Calculations on the etch step (*O)3SiCl + HCl(g) + H2O(g) → (*O)2SiCl2 + *OH + H2O(g) (HCl breaking the Si-O back bond, with H2O as the proton's relay) on (101) face of low cristobalite (SiO2) bearing 4.9 Cl atoms per nm² (1.63 nm² supercell) with r²SCAN+rVV10 yield a HOMO level of the slab before the etch step (E_vac = 0) of -8.57 eV, a lowest unoccupied level of the slab relative to the vacuum level before reaction of -1.77 eV and a change in the slab's outward dipole per simulation cell on going from the unreacted surface to the saddle point of 0.20 e Å.
With HSE06, we obtain for O_i-Mo_In in c-In2O3 (charge 0, spin 1/2, on the In site with 6 O at a mean 2.19 Å, about C1 symmetry, nucleus: In with 6 O at 2.13 to 2.31 Å, 3.31 Å from the atom with the most spin) (remark: the isotropic part lacks core polarization) a ¹¹⁵In hyperfine A-tensor eigenvalue with the smallest absolute value of 194 MHz, a ¹¹⁵In A-tensor principal component (middle in magnitude) of 194 MHz and a largest-magnitude principal component of the indium-115 hyperfine interaction of 209 MHz.
Calculations on a Zn atom (bonded to 4 O; 3.17 Å from the defect) at an O vacancy (charge +2; the missing O was bonded to 2 In, 1 Ga and 1 Zn; nearest metals In at 1.9 Å, Ga at 2.0 Å, In at 2.6 Å, In at 2.9 Å and Zn at 3.2 Å) in amorphous In-Ga-Zn oxide (In:Ga:Zn = 3:1:2) with r2SCAN (remark: not checked against measurements; a learned potential made the glass; includes a lasting rearrangement of the glass; without the cell's charged background, about 0.2 eV higher per unit of positive charge; with the core hole its sign may differ) yield a Zn 1s XPS binding energy shift (initial-state approximation) referenced to the mean of all Zn sites in the defect-free film of -0.03 eV and an initial-state ΔBE(Zn 1s) vs. the same atom without the defect of 0.13 eV.
Calculations on the aqueous conversion of [As(C4H3O6)(OH)]⁻ (trigonal pyramidal, singlet, ligand bound by 1 alcohol O and 1 carboxyl O, protonated at alcohol O) to [As(C4H3O6)(OH)(H2O)]⁻ (seesaw, singlet, ligand bound by 1 alcohol O and 1 carboxyl O, protonated at alcohol O) (balanced by liquid water; ligand, in any protonation state: L-tartrate) with ωB97M-V/SMD//B3LYP-D4 with 12 explicit outer waters and a learned potential's vibrations (remark: not checked against measurements; unsure by about 10 kJ/mol) yield a ΔG⦵ at 25 °C of 2.0 kJ mol⁻¹.
With r²SCAN with semicore states, we obtain for a Zn atom (bonded to 4 O at 1.88 to 2.11 Å) in gallium zinc oxide (amorphous, 1 Ga per 2 Zn) (defect-free, melt-quenched sample 4) (remark: such values missed their lab check; a learned potential made the glass) a C_Q (e²qQ/h) of ⁶⁷Zn of -26.2 MHz.
With PBEsol (partly with r²SCAN force constants) + T-matrix and Boltzmann transport, we obtain for the point defect Te_Ge in Ge (uncharged defects at 1E20/cm3, 300 K, relaxation-time approx.) (remark: the same calculation in r2SCAN missed its lab check; from a small supercell, whose images affect the defect strongly; the host's gap nearly or wholly closes in this functional; the force constants are rough) a frequency below which phonons carry 50% of the heat of 0.99 THz and a phonon mean free path ℓ at which the normalised accumulated κ is 50% of 690 nm.
With r²SCAN+rVV10, we obtain for the removal of one surface atom as GaF3(g) on amorphous InGaZnO4 with 3.4 oxygen atoms per nm² of its clean surface exchanged for fluorine at 2 F per O (surface unit cell of 1.16 nm²) (remark: not checked against measurements; a rebuilt layer, which a real surface needn't reach; an upper bound; one patch of a glass that a learned potential made) a ΔE_removal at the most favorable site found, with any ligands drawn from the surface of 6.18 eV.
With r²SCAN+rVV10 on r²SCAN geometries, we obtain for one impact of a neutral 25 eV Ar atom on β-Si3N4(0001) with 6.0 NH2 and 6.0 NH per nm², after adding 5.3 HCl per nm² (incident along the normal, aimed at a point 0.1 Å from the highest Si atom, on a line that passes 1.22 Å from H 4.1 Å above the top and 0.33 Å from H 3.1 Å above the top, slab at 0 K, at the moment of the greatest force on the projectile) (remark: not checked against measurements; one trajectory, not a mean) a PE vs. resting slab + distant projectile of 5.88 eV.
Calculations on an O atom (bonded to 3 In and 1 Ga; 2.98 Å from the defect) at interstitial H (charge +1; as a hydroxyl; nearest metals In at 2.4 Å, In at 2.6 Å, In at 2.7 Å, In at 2.8 Å and In at 3.1 Å) in amorphous In-Ga-Zn oxide (In:Ga:Zn = 10:1:1) with r2SCAN (remark: such values missed their lab check; a learned potential made the glass) yield a ¹⁷O quadrupole coupling C_Q (eQV_zz/h) of -2.72 MHz and a quadrupolar asymmetry parameter ηQ of 0.76.
Calculations on the reaction O-H* + TiCl4 → O-TiCl3* + HCl (first ligand exchange) on 4H-SiC(0001) with a monolayer of OH bonded atop the surface Si atoms, one per Si (0.98 nm² surface cell) with r²SCAN+rVV10 (remark: on the hexagonally stacked one of this polytype's two terraces; charges from the smooth valence density) yield an effective Bader charge at the TS geometry of the O atom taking part in the reaction of -1.46 e, an effective Bader charge at the TS geometry of the H atom taking part in the reaction of 0.60 e, an effective Bader charge at the TS geometry of the Ti atom taking part in the reaction of 2.15 e and an effective Bader charge at the TS geometry of the Cl atom taking part in the reaction of -0.63 e.
With DD-PBE0 on HSE06 geometries, we obtain for H_i-Mg_Ga in Ga1 P1 (charge -1, spin 1/2, about Cs symmetry, nucleus: Mg with 1 H at 2.13 Å and 4 P at 2.44 to 2.49 Å, part of the defect, 3.92 Å from the atom with the most spin) (remark: this charge is never the stable one) a magnesium-25 quadrupole coupling constant eQV_zz/h of 5.94 MHz and a net unpaired spin inside the atomic Voronoi polyhedron of 0.033 electrons.
Calculations on thermal ALD of Mo2N on Mo/N-terminated β-Mo2N(001) from MoOCl4, then N2H4 (doses: 10 Pa for 2 s then 100 Pa for 10 s, with 5 s purges) with a mean-field microkinetic model on optB88-vdW//rev-vdW-DF2 (worse than guessing on published processes) (remark: this model missed its lab check; the model lacks some of a nitride's states, so a lack of growth may be false; saturation is unsure, as dense layers rebuild the surface; no growth of Mo2N, with solid MoCl3 favoured; that may be false, as this functional puts deposition too far uphill) yield a net Mo deposition per ALD cycle at 100 °C of 0.00 atoms/nm², a net N deposition per ALD cycle at 100 °C of 0.00 atoms/nm², a net Mo deposition per ALD cycle at 200 °C of 0.00 atoms/nm² and a net N deposition per ALD cycle at 200 °C of 0.00 atoms/nm².
With r²SCAN+rVV10 with HSE06 band edges, we obtain for the point defect Nb_Bi in rhombohedral Bi2Se3 (under the most favourable growth conditions for the dopant, Δμ_Nb = -1.57 eV and Δμ_Bi = 0 eV relative to the elemental phases) (remark: not checked against measurements) a defect formation energy at the valence band maximum (q = +2) of -0.22 eV, a defect formation energy at the valence band maximum (q = +1) of 0.45 eV and a formation energy (EF = Eg/2) of 0.59 eV.
Calculations on a Zn atom (bonded to 4 O; 2.95 Å from the defect) at interstitial H (charge -1; as a hydroxyl; nearest metals Zn at 2.5 Å, Zn at 2.6 Å, Zn at 2.6 Å, In at 2.7 Å and In at 2.8 Å) in amorphous In-Zn oxide (In:Zn = 2:1) with r2SCAN (remark: such values missed their lab check; a learned potential made the glass; it may ionize in a larger cell; metals trap two of the electrons, and in HSE06 such forms are almost never as stable as charge +1; the sign means little, as η is near 1) yield a C_Q (e²qQ/h) of ⁶⁷Zn of -20.2 MHz and a quadrupolar asymmetry parameter ηQ of 0.99.
With HSE06, we obtain for N on B's site next to interstitial H in h-BN [P63/mmc] (at the measured lattice, charge 0, spin 1/2, about Cs symmetry, nucleus: B with 3 N at 1.42 to 1.46 Å, 2.92 Å from the atom with the most spin, mean of 2 alike) (remark: in a test radical the isotropic part was over 25% off the all-electron value) a ¹¹B Fermi contact term A_iso of -0.24 MHz and a ¹¹B anisotropic hyperfine constant b (A∥ = a + 2b) of 0.76 MHz.
With r²SCAN+rVV10//rev-vdW-DF2, we obtain for H2O on Cp-precovered Ru(0001) (1.9 Cp/nm²) (1.59 nm² surface supercell) (remark: the same calculation in rev-vdW-DF2 missed its lab check on clean surfaces) an E_ads (negative if bound) of -0.65 eV.
With HSE06 on r²SCAN geometries, we obtain for a Zn atom (with a share of the trapped electrons; neighbours O at 1.96, 1.99 and 2.08 Å; nearest metal Zn at 2.44 Å; 1.65 Å from the defect) at an O vacancy (charge 0; the missing O was bonded to 3 Zn; nearest metals Zn at 1.5 Å, Zn at 1.7 Å, Zn at 1.7 Å, Zn at 2.9 Å and Zn at 3.2 Å) in amorphous In-Zn oxide (In:Zn = 1:2) (remark: such values missed their lab check; a learned potential made the glass) a C_Q (e²qQ/h) of ⁶⁷Zn of 17.3 MHz and a quadrupolar asymmetry parameter ηQ of 0.88.
With HSE06 on r²SCAN+rVV10 geometries, we obtain for Ca-Ti co-doped wurtzite AlN with 16.7% Ca and 16.7% Ti on the cation sites ((0001)-oriented film at +2% epitaxial strain, biaxial, one Al32Ca8Ti8N48 special quasirandom structure, uniform switching through the hexagonal layered (h-BN-type) phase) (remark: not checked against measurements) a polarization reversal barrier of 217.4 meV per formula unit.
Calculations on thermal ALD of ZrAl3 on Al-terminated D023-ZrAl3(110) from Zr(CH3O)(MeCp)2(CH3), then AlH3(N(CH3)3) (doses: 10 Pa for 2 s then 100 Pa for 10 s, with 5 s purges) with a mean-field microkinetic model on optB88-vdW//rev-vdW-DF2 (worse than guessing on published processes) (remark: this model missed its lab check; the model has no sink for the precursor's carbon, so any that stays limits growth; the cycles deposit an excess of the co-reactant's metal, with solid Al2O3 favoured; the co-reactant alone keeps depositing its own metal) yield a net Al deposition per ALD cycle at 400 °C of 6.6e+06 atoms/nm² and a net Zr deposition per ALD cycle at 400 °C of 0.00 atoms/nm².
Calculations on the 81 O atoms in indium zinc oxide (amorphous, 1 In per 3 Zn) (defect-free, melt-quenched sample 5) with r²SCAN with semicore states (remark: such values missed their lab check; a learned potential made the glass) yield a site-averaged absolute value of C_Q for ¹⁷O (all O sites) of 2.36 MHz, a ¹⁷O QCC C_Q (mean magnitude over the 9 oxygen atoms coordinated to 3 metal centers) of 3.89 MHz, a ¹⁷O QCC C_Q (mean magnitude over the 68 oxygen atoms coordinated to 4 metal centers) of 2.17 MHz and a ¹⁷O QCC C_Q (mean magnitude over the 4 oxygen atoms coordinated to 5 metal centers) of 2.16 MHz.
With ωB97X-D3(BJ), we obtain for the transition state of the gas-phase ligand exchange SiH3N(CH3)2 + SnCl4 → SiH2ClN(CH3)2 + SnHCl3 (singlet path) a d(Sn–H) of the forming bond of 1.83 Å and a Sn–H Mayer bond order (forming bond) of 0.50.
Calculations on V_Se with an added H in the near-interface region of amorphous Al2O3 on a WSe2 monolayer (z = 1.6 Å into the WSe2 monolayer, with z = 0 at interface 1) with r²SCAN+rVV10 (remark: one site in one model; includes a wider rearrangement of the stack; the passivant doesn't stay bonded at the defect; the defect moves or rebonds away from this site; its depth differs with its charge; not checked against measurements) yield a binding energy of H relative to a free H atom (positive if bound), charge state 0 before and after binding of 2.66 eV, an Eb relative to an isolated H atom (positive if bound), EF at the valence-band maximum of monolayer WSe2 of 3.52 eV and a passivation energy relative to a free H atom (positive for binding), mid-gap Fermi level of monolayer WSe2 of 2.82 eV.
With PBEsol, we obtain for substitutional Al on an Mo site at the coincidence interface between tetragonal MoSi2(110) and Ti(0001) (one solute per 0.71 nm² of interface, lattice-matched at 4:9 surface cells with a 0.1° twist, mismatch strain of 2.8% and 2.5% taken up by Ti) (remark: the same calculation in r2SCAN missed its lab check; an idealized interface, with no sites tried inside the Ti; the conductor would break within itself first) a Rice-Wang strengthening energy per solute atom (positive = strengthening, negative = embrittling), solute remaining on the MoSi2 surface of -0.69 eV.
With RPBE//rev-vdW-DF2, we obtain for Hf(NH3)Br3* dissociation into HfBr3* and NH3* on the Hf/N-terminated HfN(100) surface (remark: this method puts whole depositions too far uphill) a surface reaction energy ΔE, each adsorbate in its own cell of 0.16 eV.